compound  space group  case  observed  method  remark  result
Ca2Ir4ZnGe3  C222  silicon substituting for germanium (SiGe) (5-fold site), 1 out of 9  -  r²SCAN  -  substitutional energy -0.9 eV
Sr2Ni4SiGe  P2_1/m  -  -  PET-OMat-S (machine-learned potential)  -  enthalpy of formation -0.5 eV/atom
PdAu  -  film with its surfaces parallel to the (100) planes, t_film ≈ 9 Å, surface ∥ parent {0001}_hex  -  HSE06  -  computed band-gap energy 0.0 eV
BaAg4Sb2  P4_2/mnm  -  -  vdW-DF3-opt2  doubtful: it includes the strain energy of another functional's geometry  enthalpy of formation -0.3 eV/atom
V5Cr3 (110) surface  P4/mmm  6.1 Å thick film  -  GGA-PBEsol  -  density of states N(E) averaged over approximately E_F ± 0.2 eV 1.281 states/eV per atom
CrNi5C2N2  Cm  -  -  SevenNet-0 (machine-learned potential)  doubtful: it relaxed to a cell whose proportions differ from the given one's by over 8%  shear modulus (VRH average) 26.95 GPa; Hill Young's modulus E_H 76.68 GPa; maximum phonon frequency at Γ (simulation cell) 682.2 cm⁻¹; energy of mixing ΔE_mix (reference states: Cr3CN and Ni3CN, both in space group Cmcm) -139.5 meV atom⁻¹; VRH Poisson's ratio 0.423; longitudinal sound speed in the polycrystalline material 5.356 km s⁻¹
Lu2TiO5 (001) surface  Cmcm  15.4 Å thick film  -  HSE06  -  electron affinity (EA) 1.0 eV
orthorhombic LaTaO4  -  tin substituting for tantalum (SnTa), 1 out of 4  -  HSE06  -  computed largest gap near E_F 3.037 eV; computed E_gap (HOMO-LUMO) 2.163 eV; total magnetic moment per cell 1 Bohr magnetons; maximum local spin moment 0.770 Bohr magnetons
RhPtPdSn  Pmmm  neutral tin-on-rhodium antisite defect (SnRh), supercell of 32 atoms  -  N12  -  density of states N(E) averaged over approximately E_F ± 0.4 eV 0.614 states/eV per atom
Heusler MnCo2Si  Fm-3m  silver substituting for silicon (AgSi), 1 out of 8  -  PBEsol+DMFT  -  largest long-lived d-shell local moment in the paramagnetic state 3.376 Bohr magnetons; largest instantaneous d-shell moment m_inst 3.562 Bohr magnetons
BaSrCl4 (11-20) surface  R-3m  10.0 Å thick film  -  HSE06  -  computed band-gap energy 5.9 eV
HgSe (001) surface  Pmmn  6.4 Å thick film  bulk HgSe (F-43m): band gap 0.0 eV (zero-gap material)  HSEsol  -  computed band-gap energy 1.1 eV
hexagonal YSi2 (10-11) surface  -  7.8 Å thick film  -  PET-MAD-S 1.6 (machine-learned potential)  -  specific surface energy 0.7 J/m2
BSe  P-3m1  atomically thin sheet, N = 3 layers  -  rVV10  -  E_vac − E_VBM 5.2 eV
Sc7AlN8  R-3m  -  -  SevenNet-0+D3(BJ) (machine-learned potential)  -  bulk modulus 214 GPa
Cd5ZnS5Te  Cm  neutral S vacancy (site 5 of 5), 36-atom cell  -  DD-r²SCANH  -  computed largest gap near E_F 2.161 eV; computed E_gap (HOMO-LUMO) 2.161 eV